r²SCAN + T-matrix and Boltzmann transport gives Cl incorporated on the As sublattice in zinc-blende GaAs (charge state 0, optimized geometry with off-center Cl, 1E20 defects/cc) (remark: this method missed its lab check; rough, as an atom is too loosely held to be harmonic) an average phonon-defect relaxation rate 1/τ at 0.5 THz, force-constant change only of 1.2 ns⁻¹, an average phonon-defect relaxation rate 1/τ at 1 THz, force-constant change only of 180 ns⁻¹, an average phonon-defect relaxation rate 1/τ at 1.5 THz, force-constant change only of 130 ns⁻¹, an average phonon-defect relaxation rate 1/τ at 2 THz, force-constant change only of 77 ns⁻¹, an average phonon-defect relaxation rate 1/τ at 3 THz, force-constant change only of 78 ns⁻¹ and an average phonon-defect relaxation rate 1/τ at 4 THz, force-constant change only of 230 ns⁻¹.
r²SCAN + T-matrix and Boltzmann transport gives Pt incorporated on the Ga sublattice in β-Ga2O3 (C2/m) (octahedrally coordinated Ga site, q = +1, defect density 1e20 cm⁻³, without phonon-carrier scattering) (remark: this method missed its lab check on dopants that give free carriers; the defect's scattering is probably a little low) an average phonon-defect relaxation rate 1/τ at 1.5 THz, force-constant change only of 0.55 ns⁻¹, an average phonon-defect relaxation rate 1/τ at 2 THz, force-constant change only of 2.2 ns⁻¹, an average phonon-defect relaxation rate 1/τ at 3 THz, force-constant change only of 9.4 ns⁻¹, an average phonon-defect relaxation rate 1/τ at 4 THz, force-constant change only of 33 ns⁻¹ and an average phonon-defect relaxation rate 1/τ at 6 THz, force-constant change only of 49 ns⁻¹.